DFT results

We ran r2SCAN and HSE06 on Mn(IO<sub>3</sub>)<sub>2</sub> (P2<sub>1</sub>, No. 4) (remark: signs depend on the cell's orientation) and found that its d14 coefficient is 3.1 pC/N, its d16 coefficient is 38.4 pC/N, its d21 coefficient is -2.8 pC/N, its d22 coefficient is 47.7 pC/N, its d23 coefficient is -5.3 pC/N and its d25 coefficient is 2.0 pC/N. We ran DFT-r2SCAN on Zn<sub>2</sub>GeS<sub>4</sub> (I-42m, No. 121) (remark: signs depend on the cell's orientation) and found that its d14 coefficient is 2.0 pC/N and its d36 coefficient is 5.5 pC/N. We ran DFT-r2SCAN on red ZnP<sub>2</sub> (remark: signs depend on the cell's orientation) and found that its d14 coefficient is 0.2 pC/N. When TiSnO<sub>4</sub> (Cm, No. 8) is calculated with DFT-r2SCAN (remark: signs depend on the cell's orientation), the d11 coefficient is -2.8 pC/N, the d12 coefficient is 0.9 pC/N, the d13 coefficient is -0.1 pC/N, the d15 coefficient is 3.0 pC/N, the d24 coefficient is 0.5 pC/N and the d26 coefficient is -4.0 pC/N. We ran DFT-r2SCAN on ordered GaSb<sub>0.125</sub>As<sub>0.875</sub> (F-43m, No. 216) (remark: signs depend on the cell's orientation) and found that its d14 coefficient is 4.7 pC/N. When CuAu<sub>2</sub>PS<sub>4</sub> (P1, No. 1) is calculated with DFT-r2SCAN (remark: signs depend on the cell's orientation), the d21 coefficient is 4.9 pC/N, the d22 coefficient is 7.8 pC/N, the d23 coefficient is -1.7 pC/N, the d24 coefficient is 5.1 pC/N, the d25 coefficient is -0.1 pC/N and the d26 coefficient is -8.4 pC/N. We ran DFT-r2SCAN on K<sub>2</sub>LiBO<sub>3</sub> (C2, No. 5) (remark: signs depend on the cell's orientation) and found that its d14 coefficient is -12.6 pC/N, its d16 coefficient is -1.1 pC/N, its d21 coefficient is 1.2 pC/N, its d22 coefficient is -1.2 pC/N, its d23 coefficient is 1.1 pC/N and its d25 coefficient is 6.2 pC/N. When SrAg<sub>2</sub>SnSe<sub>2</sub>S<sub>2</sub> (C2, No. 5) is calculated with r2SCAN+rVV10 and r2SCAN (remark: signs depend on the cell's orientation), the d34 coefficient is 1.1 pC/N and the d36 coefficient is -8.0 pC/N. We ran r2SCAN+rVV10 and r2SCAN on rhombohedral ZnIn<sub>2</sub>S<sub>4</sub> (R3m, No. 160) (remark: signs depend on the cell's orientation) and found that its d15 coefficient is 3.5 pC/N, its d22 coefficient is -0.1 pC/N, its d31 coefficient is -1.0 pC/N and its d33 coefficient is 17.8 pC/N. When BaSrPdF<sub>6</sub> (Aea2, No. 41) is calculated with DFT-r2SCAN (remark: signs depend on the cell's orientation), the d15 coefficient is -4.2 pC/N, the d24 coefficient is -3.9 pC/N, the d31 coefficient is 0.4 pC/N, the d32 coefficient is 0.4 pC/N and the d33 coefficient is -0.4 pC/N. We ran r2SCAN+rVV10 and r2SCAN on TiO(IO<sub>3</sub>)<sub>2</sub> (Cmc2<sub>1</sub>, No. 36) (remark: signs depend on the cell's orientation) and found that its d15 coefficient is 2.8 pC/N, its d24 coefficient is 1.3 pC/N, its d31 coefficient is 0.1 pC/N, its d32 coefficient is 1.9 pC/N and its d33 coefficient is 13.9 pC/N. When CuPtPS2 (Cmc21) is calculated with DFT-r2SCAN (remark: signs depend on the cell's orientation), the d15 coefficient is 0.8 pC/N, the d24 coefficient is -1.9 pC/N, the d31 coefficient is 3.4 pC/N, the d32 coefficient is -1.8 pC/N and the d33 coefficient is -1.3 pC/N. We ran r2SCAN+U and HSE06 on Mg2SnVO6 (P1) (remark: signs depend on the cell's orientation) and found that its d31 coefficient is 0.9 pC/N, its d32 coefficient is -0.9 pC/N, its d33 coefficient is 2.2 pC/N, its d34 coefficient is -1.6 pC/N, its d35 coefficient is 6.8 pC/N and its d36 coefficient is -4.7 pC/N. We ran DFT-r2SCAN on Hf<sub>2</sub>ZrNi<sub>4</sub>Bi<sub>4</sub> (I-42m, No. 121) (remark: signs depend on the cell's orientation) and found that its d14 coefficient is -2.3 pC/N and its d36 coefficient is -1.6 pC/N. When IrPSe (Pca2<sub>1</sub>, No. 29) is calculated with DFT-r2SCAN (remark: signs depend on the cell's orientation), the d15 coefficient is 0.5 pC/N, the d24 coefficient is -0.9 pC/N, the d31 coefficient is 0.3 pC/N, the d32 coefficient is -0.7 pC/N and the d33 coefficient is 0.2 pC/N. When TlTbP<sub>2</sub>Se<sub>6</sub> (P2<sub>1</sub>, No. 4) is calculated with r2SCAN+rVV10 and r2SCAN (remark: signs depend on the cell's orientation), the d14 coefficient is 4.1 pC/N, the d16 coefficient is -4.3 pC/N, the d21 coefficient is -1.2 pC/N, the d22 coefficient is -1.9 pC/N, the d23 coefficient is 0.6 pC/N and the d25 coefficient is 6.5 pC/N. We ran DFT-r2SCAN on CuAlTeS (Cc, No. 9) (remark: signs depend on the cell's orientation) and found that its d11 coefficient is -2.0 pC/N, its d12 coefficient is -0.1 pC/N, its d13 coefficient is 1.4 pC/N, its d15 coefficient is -0.8 pC/N, its d24 coefficient is 1.0 pC/N and its d26 coefficient is -0.3 pC/N. We ran DFT-r2SCAN on ordered Ba<sub>1.5</sub>Sr<sub>0.5</sub>ZnWO<sub>6</sub> (R3m, No. 160) (remark: signs depend on the cell's orientation) and found that its d15 coefficient is 1.7 pC/N, its d22 coefficient is 1.7 pC/N, its d31 coefficient is 1.0 pC/N and its d33 coefficient is -1.6 pC/N. We ran r2SCAN+rVV10 and PBEsol+U on Mg<sub>3</sub>MnTe<sub>4</sub> (P-4m2, No. 115) (remark: signs depend on the cell's orientation) and found that its d15 coefficient is -7.3 pC/N and its d31 coefficient is -3.2 pC/N. We ran DFT-r2SCAN on GaSnIrS2 (Cm) (remark: signs depend on the cell's orientation) and found that its d31 coefficient is -0.1 pC/N, its d32 coefficient is 1.2 pC/N, its d33 coefficient is -1.8 pC/N and its d35 coefficient is -0.8 pC/N. When ScGe<sub>2</sub>TaO<sub>8</sub> (I-4m2, No. 119) is calculated with DFT-r2SCAN (remark: signs depend on the cell's orientation), the d15 coefficient is -6.6 pC/N and the d31 coefficient is -0.8 pC/N. When SbB<sub>2</sub>O<sub>4</sub>F (P3<sub>2</sub>, No. 145) is calculated with DFT-r2SCAN (remark: signs depend on the cell's orientation), the d11 coefficient is -1.0 pC/N, the d14 coefficient is -4.1 pC/N, the d15 coefficient is 14.5 pC/N, the d22 coefficient is -4.4 pC/N, the d31 coefficient is 1.8 pC/N and the d33 coefficient is 4.0 pC/N. We ran r2SCAN+rVV10 and r2SCAN on AgAuAl<sub>2</sub>Te<sub>4</sub> (I-4, No. 82) (remark: signs depend on the cell's orientation) and found that its d14 coefficient is 7.5 pC/N, its d15 coefficient is -0.6 pC/N, its d31 coefficient is 0.8 pC/N and its d36 coefficient is -0.6 pC/N. When NaLaCoWO<sub>6</sub> (P2<sub>1</sub>, No. 4) is calculated with r2SCAN+U and HSE06 (remark: signs depend on the cell's orientation), the d14 coefficient is -1.5 pC/N, the d16 coefficient is -1.2 pC/N, the d21 coefficient is 1.8 pC/N, the d22 coefficient is -2.6 pC/N, the d23 coefficient is -2.9 pC/N and the d25 coefficient is 1.8 pC/N.